## LaIBr (space group P-3m1, #164), P-3m1 order with 25% unlike pairs
optB88-vdW results
remark: doubtful
DOS within ~0.4 eV of E_F: 0.850 states/eV per atom

## Mo2Zr2C3Si (space group P63mc, #186), +1.5% uniaxial strain along [1-100], other dimensions held
r²SCAN results
DOS within ~0.4 eV of E_F: 0.366 states/eV per atom
total energy per atom referenced to zero strain: 3.472 meV atom⁻¹
stress along the uniaxial loading direction (positive for tension): 5.613 GPa

## CuGe2N3 (space group Cmc21)
PBE results
DOS within ~0.4 eV of E_F: 0.048 states/eV per atom

## Zr6C5N (space group C2/m)
r²SCAN results
DOS within ~0.4 eV of E_F: 0.154 states/eV per atom

## SnSTe (space group F-43m, #216), on the lattice of ReSTe
PBEsol results
remark: doubtful
DOS within ~0.4 eV of E_F: 0.331 states/eV per atom

## Ti2NbVO8 (space group Immm), -2.4% biaxial strain in the (010) plane
PBEsol results
DOS within ~0.4 eV of E_F: 0.362 states/eV per atom
spin polarisation near the Fermi level: 67.01 %
largest atomic spin magnetic moment: 1.111 μ_B
total energy per atom referenced to zero strain: 24.32 meV atom⁻¹
direction-averaged in-plane stress σ_ip (positive for tension): -15.95 GPa

## Cu2SSe (space group P3m1), -1.5% uniaxial strain along [11-20], other dimensions held
LDA results
DOS within ~0.4 eV of E_F: 0.321 states/eV per atom

## NbSi2C3 (space group P3m1, #156)
rev-vdW-DF2 results
remark: doubtful: the average over energy may be far from the value at the Fermi level itself, and can even change the other way
DOS within ~0.4 eV of E_F: 0.303 states/eV per atom

## PdAu5Al6 (space group C2/m)
vdW-DF results
DOS within ~0.4 eV of E_F: 0.283 states/eV per atom

## NiO (nickelous oxide) (space group P4/nmm, #129)
rev-vdW-DF2 results
DOS within ~0.4 eV of E_F: 0.861 states/eV per atom
maximum phonon frequency at Γ (simulation cell): 608.0 cm^-1

## MoLiPO5 (space group Pnma, #62)
LDA results
DOS within ~0.4 eV of E_F: 0.272 states/eV per atom
spin polarisation near the Fermi level: 11.54 %
largest atomic spin magnetic moment: 0.759 μ_B

## In2Y3BN6 (space group P4mm, #99)
r²SCAN results
remark: doubtful
DOS within ~0.4 eV of E_F: 0.118 states/eV per atom

## Mo4WTa3N4 (space group P4mm, #99), +0.75% biaxial strain in the (001) plane
r²SCAN results
DOS within ~0.4 eV of E_F: 0.303 states/eV per atom

## Sc2BN3 (space group P4/mmm, #123)
r²SCAN results
DOS within ~0.4 eV of E_F: 0.168 states/eV per atom

## α-AgF2 (space group Pbca), -1% uniaxial strain along [100]
rev-vdW-DF2 results
DOS within ~0.4 eV of E_F: 0.575 states/eV per atom
total energy per atom referenced to zero strain: 0.195 meV atom⁻¹
stress along the uniaxial loading direction (positive for tension): -0.345 GPa

## TaMg14Ca (space group P-6m2, #187)
LDA results
DOS within ~0.4 eV of E_F: 0.577 states/eV per atom

## Mo2WTaSi8 (space group Pmmm, #47), -0.75% biaxial strain in the (100) plane
SCAN results
DOS within ~0.4 eV of E_F: 0.201 states/eV per atom

## InAg5SbO6 (space group P312, #149)
PBEsol results
DOS within ~0.4 eV of E_F: 0.137 states/eV per atom

## Al2W3TiC2 (space group P3m1, #156)
AM05 results
DOS within ~0.4 eV of E_F: 0.454 states/eV per atom

## ordered Cu2Sb0.75As0.25 (space group P4mm, #99)
PBEsol results
DOS within ~0.4 eV of E_F: 0.302 states/eV per atom

## NbZrHf2O8 (space group P-4m2, #115)
SCAN results
remark: doubtful
DOS within ~0.4 eV of E_F: 0.255 states/eV per atom

## perovskite VCdO3 (space group Pnma, #62)
revTPSS results
DOS within ~0.4 eV of E_F: 0.362 states/eV per atom
spin polarisation near the Fermi level: 88.44 %
largest atomic spin magnetic moment: 0.987 μ_B

## TiTaN2 (space group Pmm2, #25)
PBE results
DOS within ~0.4 eV of E_F: 0.577 states/eV per atom
largest atomic spin magnetic moment: 0.002 μ_B
energy difference ΔE with respect to the Imm2 arrangement having 62% dissimilar-atom pairs: 14.30 meV atom⁻¹

## Nb3HfO8 (space group Immm, #71), at 3 GPa
rSCAN results
DOS within ~0.4 eV of E_F: 0.433 states/eV per atom